Calculated properties

entrance complex for the TiCl3 + SiH3Cl abstraction channel of the gas-phase TiCl4 + SiH3 reaction, spin multiplicity 2 by PW6B95-D3(BJ)//ωB97X-D3(BJ) (remark: not checked against measurements) → enthalpy relative to the separated reactants at 298 K -6.8 kJ/mol
reactant complex of the gas-phase reaction HfCpCl3 + Si(OH)(OSiH3)3 → Hf(OSi(OSiH3)3)Cl3 + CpH, singlet; second reactant: a molecular model of a lone silanol; surface modeled: silica by PW6B95-D3(BJ)//ωB97X-D3(BJ) (remark: not checked against measurements) → enthalpy relative to the separated reactants at 298 K -67.8 kJ/mol
reactant complex of the gas-phase reaction Al(CH3CH(CH3)O)(CH3)2 + HOSiH2OSiH2OH → Al(OSiH2OSiH2OH)(CH3CH(CH3)O)(CH3) + CH4, singlet; second reactant: a molecular model of a pair of neighbouring silanols; surface modeled: silica by PW6B95-D3(BJ)//ωB97X-D3(BJ) (remark: not checked against measurements) → enthalpy relative to the separated reactants at 298 K -124.0 kJ/mol
the reactant complex of the gas-phase ligand exchange Ir(MeCp)(chd) + AlCl3 → Ir(chd)Cl + Al(MeCp)Cl2, singlet; chd: 1,3-cyclohexadiene by PBE0-D3(BJ)//ωB97X-D3(BJ) (remark: not checked against measurements) → enthalpy relative to the separated reactants at 298 K -74.2 kJ/mol